At the mBEEF level, Mo2AlN in P63/mmc (on the lattice of Mo2CrN) shows a D(E) averaged from about 0.2 eV below to about 0.2 eV above EF of 0.685 states/eV per atom.